Crystal & Space group & System & Method & Remark & Result \\
\hline
initially clean GaN(10$\bar{1}$0) with 4.1 nm⁻² of N replaced, each by 3 Br & - & 0.99 nm² supercell & rev-vdW-DF2//r²SCAN+rVV10 & a rebuilt layer, which a real surface needn't reach & vacuum-level shift ΔE$_{vac}$ from the unmodified surface, with the slab-interior potential as reference 1.00 eV \\
gas-phase dissociative electron attachment e⁻ + LaH(NMe2)2 → La(NMe2)2⁻ + H & - & - & B2GP-PLYP-D3(BJ)//ωB97X-D3(BJ) & not checked against measurements & thermodynamic threshold (T = 0 K) 2.21 eV \\
gas-phase dissociative ionization e⁻ + SbCl2(NEt2) → SbCl2⁺ + NEt2 + 2 e⁻ & - & - & B2GP-PLYP-D3(BJ)//ωB97X-D3(BJ) & not checked against measurements & thermodynamic threshold (T = 0 K) 10.73 eV \\
HfSiO4 & I41/amd & Ti on Hf's site next to a vacancy of Hf, charge -2 & DFT-r2SCAN & such values missed their lab check & O 1s initial-state CLS (binding-energy scale, perfect-crystal reference) of one atom at a distance of 3.1 Å from the defect centre -1.63 eV; O 1s initial-state CLS (binding-energy scale, perfect-crystal reference) of one atom at a distance of 3.2 Å from the defect centre 2.06 eV; average change in oxygen 1s binding energy from its perfect-crystal value for 2 atoms 3.4 Å from the defect center (initial-state approximation) -0.33 eV; O 1s binding energy shift from the defect-free crystal in the initial-state approximation, for one atom 3.8 Å from the defect centre (lower value of 2 site types at this distance) -1.47 eV; initial-state O 1s core-level binding energy shift relative to the pristine crystal for an atom 3.8 Å from the defect center (higher value of 2 inequivalent site types at that distance) -0.25 eV; O 1s initial-state CLS (binding-energy scale, perfect-crystal reference) of one atom at a distance of 4.0 Å from the defect centre -1.92 eV \\
Ge & - & P–P complex (PGe–PGe), overall spin moment 0 μB when the defect charge is +2, 1 μB when it is +1 & r²SCAN + one-dimensional multiphonon theory with HSE06 coupling & the pair isn't bound at some charges; one charge would lose its carrier to a band; the carrier changes its orbital on the way; from an extrapolated curve; other routes probably dominate; such values missed their lab check badly, and real capture can be far faster & direct multiphonon hole capture cross-section at 300 K, charge state +1 2.7e-23 cm² \\
Ti5Si3 & P63/mcm & Fe on Ti's site, the lowest of the inequivalent sites & optB86b-vdW on r²SCAN geometries & not checked against measurements & solution energy of Fe relative to bulk Fe and bulk Ti 0.69 eV \\
interstitial carbon near the interface between amorphous Al$_2$O$_3$ and the underlying amorphous InGaZn$_4$O$_7$ & - & 1.3 Å into the amorphous Al2O3 from interface 2, bonded to 2 O + 1 Zn at charge +2, bonded to 1 Al + 1 In + 2 O at charge 0 & DFT-HSE06 & one site in one model & total spin magnetization in charge state +1 1 μ_B; d$_{min}$ of the C atom (bond to O, q = +1) 1.359 Å; intrinsic atomic orbital (IAO) partial charge of C in charge state +1 0.04 e; highest Hirshfeld atomic spin density, on C, q = +1 0.45 μ_B \\
one additional Rh atom in an amorphous borosilicate network with four B atoms per 15 Si atoms & - & q = +1, mean over supercells & HSE06 on r²SCAN geometries & not checked against measurements; the glass is a bond-switching model & migration barrier over 10 Å from the lowest-energy site 0.44 eV \\
gas-phase dissociative ionization e⁻ + Ge(hmds)(OH) → Ge(hmds)⁺ + OH + 2 e⁻ & - & hmds: bis(trimethylsilyl)amido & r²SCAN-D4//ωB97X-D3(BJ) & not checked against measurements & thermodynamic threshold (T = 0 K) 10.00 eV \\
zinc-blende AlAs & F-43m & C on As's site next to Te on As's site, charge 0, Cs symmetry, local vibrational mode: the highest of 13 found about its light atoms, mainly a stretch of Al-C & DFT-r2SCAN & further local modes may be missing & harmonic vibrational frequency shift on substituting ¹³C for the defect's ¹²C -20.7 cm^-1 \\
bare Ag(111) & - & ordered monolayer of the phosphonic acid C11H26NO3P (R-PO(OH)2 → RPO3H* + ½ H2, R = 11-aminoundecyl) & BEEF-vdW on rev-vdW-DF2 geometries & not checked against measurements; a small difference, which magnifies errors & incremental reaction energy per added molecule (3.47 → 3.97 nm⁻², negative if exothermic) -1.7 eV; incremental reaction energy per added molecule (3.97 → 4.63 nm⁻², negative if exothermic) -0.1 eV \\
a-Ga-Zn-O (cation ratio Ga:Zn = 1:2) & - & Ga atom (neighbours O at 1.83, 1.83 and 1.84 Å; nearest metal Zn at 2.91 Å; 1.91 Å from the defect) at an O vacancy (charge +1; the missing O was bonded to 3 Ga and 1 Zn; nearest metals Ga at 1.7 Å, Ga at 1.9 Å, Ga at 2.3 Å, Zn at 2.4 Å and Ga at 3.1 Å) & DFT-r2SCAN & not checked against measurements; a learned potential made the glass; this method's Ga and In couplings were 30 to 70% too small in two measured radicals; the isotropic part lacks core polarization; this form is never the stable one in HSE06 & ⁶⁹Ga Fermi-contact hyperfine constant 399 MHz; smallest-magnitude principal value of the ⁶⁹Ga hyperfine tensor 358 MHz; ⁶⁹Ga hyperfine principal value (intermediate in magnitude) 360 MHz; largest-magnitude principal component of the gallium-69 hyperfine interaction 478 MHz \\
Si-site Al at the coincidence heterointerface of CoSi$_2$(111) (Si termination) with Si$_3$N$_4$(0001) (β phase) & - & one solute per 0.49 nm² of interface, lattice-matched at 4:1 surface cells with a 0° twist, mismatch strain of -1.2% and -1.2% taken up by Si$_3$N$_4$ & DFT-r2SCAN & this method missed its lab check; an idealized interface, with no sites tried inside the Si3N4; depends on the coverage, as the cell is narrow; the fracture surfaces are metastable; holds only for this coverage, as the guest rebuilds the face; includes a transfer of charge that parted faces wouldn't have & Rice-Wang embrittlement energy per solute atom, signed negative for embrittlers and positive for cohesion enhancers, solute ending up on the Si$_3$N$_4$ fracture surface -0.07 eV; change in work of separation per unit area, solute on the Si$_3$N$_4$ fracture surface -0.02 J m-2 \\
step in which adsorbed cyclo[CH$_2$CH$_2$CH$_2$CH$_2$CHCH] gives up H to the Si/Ti-terminated TiSi$_2$(131) surface of the C54 phase (axes a < b < c), leaving cyclo[CH$_2$CH$_2$CH$_2$CHCHCH]* & - & - & RPBE//rev-vdW-DF2 & - & E$_{TS}$ − E$_{IS}$, with the adsorbed reactant as initial state 0.64 eV; transition-state level on the energy profile, with the gas-phase reactant as zero 0.60 eV \\
H$_3$O⁺-assisted hydrolysis of Ge(OH)$_3$–OGe(OH)$_3$ (a cluster mimicking GeO$_2$) at the Ge–O bond in water & - & no additional explicit waters, 1 M etchant, associative pathway & LC-ωPBE-D3(BJ)/SMD//B3LYP-D4 & this method missed its lab check; with so few waters the separated reactants lie too high, so the etchant seems too reactive & reactant-complex free energy at 25 °C, referenced to the free reactants -24.4 kJ mol⁻¹; ΔG‡(TS1) vs. separated reactants (Ge–O formation + H transfer, 25 °C) 40.8 kJ mol⁻¹; G(adduct intermediate) − G(separated reactants) at 25 °C -1.2 kJ mol⁻¹; Gibbs energy at 25 °C of the second transition state, where the germanium–oxygen bond breaks, referenced to infinitely separated reactants 34.3 kJ mol⁻¹; relative free energy of the product complex (PC) at 25 °C, with the sum of the isolated reactants set to zero 9.5 kJ mol⁻¹ \\
SrF$_2$(111) & - & reaction Sr* + 2 F* + NH3(g) → Sr vacancy + SrF2(NH3)(g) at a top Sr atom (originally bonded to 7 F), 1.29 nm² supercell & rev-vdW-DF2//r²SCAN+rVV10 & not checked against measurements & overall reaction energy per atom removed 5.41 eV \\
the reaction CCCC(CF2)O* → CCCC(CF)O* + F* on Al/Cu-terminated θ-CuAl2(101) & - & - & harmonic transition-state theory on optB88-vdW//rev-vdW-DF2 & the same calculation in rev-vdW-DF2 missed its lab check on barriers; the surface itself rearranges & log10(k$_f$/s⁻¹) at 200 °C 11.0; log10(k$_f$/s⁻¹) at 300 °C 11.2; log10(k$_f$/s⁻¹) at 400 °C 11.4; lg(k$_{rev}$/s⁻¹) at 300 °C, site-normalised, unit coverages -4.6 \\
Zn atom inserted into amorphous Pd$_{80}$Si$_{20}$ & - & initial guess: largest voids, structure relaxed, mean across sites & DFT-r2SCAN & a learned potential made the glass & Q$_B$(Zn) at the TS of the lowest-E$_a$ hop 0.52 e; V$_B$(Zn) at the TS of the lowest-E$_a$ hop 11.3 Å^3; atomic magnetic moment of Zn at the saddle of the minimum-barrier hop 0 μ_B; nearest-neighbour distance of Zn at the saddle point of the lowest-barrier hop 2.40 Å \\
InP & - & vacancy–H complex (V$_\text{P}$–H$_\text{i}$), C3v-symmetric defect, net charge +2 & PBEsol at r²SCAN's lattice & - & H–In bond length at the defect (64-site supercell, single k-point) 1.824 Å \\
a single Mo adatom on Al(111) with Ru in a quarter of its top layer & - & - & transition-state theory on PBEsol with r²SCAN+rVV10's prefactor & not checked against measurements; a lower route may have been missed; a lower site may have been missed; the adatom is metastable, as it's lower once it enters or rearranges the surface; the adatom is partly embedded, or the surface buckles under it; functionals disagree on its spin; the added element's arrangement is assumed; the prefactor is assumed, and may be tenfold off & Γ$_{ex}$ per path for adatom exchange with a surface atom at 25 °C 7.9e+09 s⁻¹; Γ$_{ex}$ per path for adatom exchange with a surface atom at 100 °C 3.2e+10 s⁻¹; Γ$_{ex}$ per path for adatom exchange with a surface atom at 250 °C 1.6e+11 s⁻¹; Γ$_{ex}$ per path for adatom exchange with a surface atom at 400 °C 3.8e+11 s⁻¹ \\
Ga$_2$O$_3$ in the amorphous phase & - & O atom (neighbours Ga at 1.80 Å (which has 4 O), Ga at 1.87 Å (4 O), Ga at 2.13 Å (6 O)), quenched structure 8, no defects, broadening of 1 eV, energy axis shifted so the ZnO peak matches experiment & r²SCAN with half a core hole & not checked against measurements; a learned potential made the glass & O K-edge XAS peak cross-section (1st of 2 peaks) 0.87 Mb; O K-edge absorption cross section at the 2nd of 2 peaks 1.23 Mb \\
excess carbon atom in a-Ir$_{45}$Ta$_{55}$ & - & avg. over cells, w/o ZPE & DFT-r2SCAN & not checked against measurements; for H in metallic glasses such barriers are mostly above the measured ones; a learned potential made the glass & activation energy of permeability per atom relative to diamond 1.38 eV; diffusion activation energy 2.82 eV \\
Re_3 on bare CoSi$_2$(111) terminated by a Si-Co-Si trilayer & - & lowest total energy among the structures sampled, no cluster-surface reaction & RPBE & the same calculation in r2SCAN+rVV10 missed its lab check; rests on an intact structure that is metastable against reacting with the surface & per-atom dissociation energy of the supported cluster into isolated adatoms -0.92 eV; energy required to detach a single atom from the cluster onto the bare surface as an isolated adatom 0.33 eV; energy per atom relative to the bulk metal 1.56 eV; binding energy per atom relative to free atoms (positive = bound) 5.48 eV \\
amorphous multicomponent oxide with In, Ga and Zn cations in a mole ratio of 5:1:6 & - & Zn atom (bonded to 4 O; 2.90 Å from the defect) (the higher in coupling of 2 such) at interstitial H (charge -1; as H on metal; nearest metals Zn at 1.7 Å, Zn at 1.8 Å, Zn at 2.9 Å, Zn at 2.9 Å and In at 3.1 Å) & DFT-r2SCAN & such values missed their lab check; a learned potential made the glass; usually not the lowest form at this charge & ⁶⁷Zn quadrupolar coupling constant C_Q 20.7 MHz; asymmetry parameter of the nuclear quadrupole interaction 0.57 \\
rhombohedral AlF$_3$ & - & Mo incorporated on the Al sublattice (MoAl) & DFT-r2SCAN & - & net atomic charge of Mo from Bader analysis, defect charge state -2 0.99 e \\
uncovered (110) face of molybdenum & - & band of the symmetric C-H stretch of CH3 bonded to Pt (one mode per cell) at the reacting site after the step Pt(MeCp)Me3 → Pt(MeCp)Me2* + Me*, 1.1 nm² surface cell & DFT-PBEsol & not checked against measurements; other bonds also changed, which the equation doesn't show; the product may have lower forms & integrated IR absorption intensity per cell, polarised along the surface normal 18 km/mol \\
short-circuited W(110)/Hf$_{0.5}$Zr$_{0.5}$O$_2$(001)/W(110) capacitor with a polar Pca2_1 film & - & 8 cation planes, ordered alloy, bcc W strained to fit, abrupt single-domain slab, polarization taken from cubic fluorite, bottom to top, H interstitial sitting between cation planes 4 and 5 from the bottom, one per 79 Å², neutral cell & PBEsol on r²SCAN+rVV10 geometries & not checked against measurements & hydrogen insertion energy referenced to H$_2$ at 0 K, uncorrected 0.85 eV \\
H loss from SiH$_2$Cl$_2$* to give SiHCl$_2$* and H* on the Si-terminated (10$\bar{1}$2) facet of TaSi$_2$ already carrying 11.8 Si adatoms per nm² & - & supercell area of 1.53 nm² & RPBE//rev-vdW-DF2 & the reactant is unbound in this method, so this means little & E$_{TS}$ − E$_{IS}$, with the adsorbed reactant as initial state 0.84 eV \\
SnS-type Si$_2$STe monolayer, SiS side up and SiTe side down & - & in a form that is relaxed from a start with the two planes slid opposite ways, and the metals close together between the chalcogens, on the polar form's lattice & DFT-PBEsol & not checked against measurements; the gap closes away from the polar form, so it's sensitive to the k-mesh; the gap closes, so it's sensitive to the k-mesh & energy difference ΔE relative to the polar phase -786.46 meV per 4-atom cell \\
the gas-phase oxidative addition Rh(EtCp)(CO) + HI → RhH(EtCp)I(CO) & - & - & ωB97M-V//ωB97X-D3(BJ) & this method missed its lab check on transition metals' reaction enthalpies & enthalpy of reaction at 298 K -214.8 kJ mol⁻¹; Gibbs free energy of reaction at 100 °C and 1 bar -153.8 kJ mol⁻¹; Gibbs free energy of reaction at 200 °C and 1 bar -136.9 kJ mol⁻¹; Gibbs free energy of reaction at 300 °C and 1 bar -120.0 kJ mol⁻¹; Gibbs free energy of reaction at 400 °C and 1 bar -103.2 kJ mol⁻¹ \\
charge-compensated La/Sc co-doped polar orthorhombic ZrO$_2$ (Pca2_1) with La on 3.12% and Sc on 3.12% of cation sites and vacancies on 1.56% of O sites & - & stress-free, Zr$_{30}$LaScO$_{63}$ SQS supercell, one configuration & DFT-r2SCAN & not checked against measurements & calculated energy gap (counting any defect levels) 3.83 eV \\
BN & F-43m & C on B's site next to S on N's site, charge +1, spin 1/2, about C3v symmetry, nucleus: N with 4 B at 1.54 to 1.56 Å, 3.68 Å from the atom with the most spin, mean of 3 alike & r²SCAN on HSE06 geometries & in a test radical the isotropic part was over 25% off the all-electron value & a$_{iso}$(¹⁴N) 5.61 MHz; ¹⁴N anisotropic hyperfine constant b (A∥ = a + 2b) 0.26 MHz \\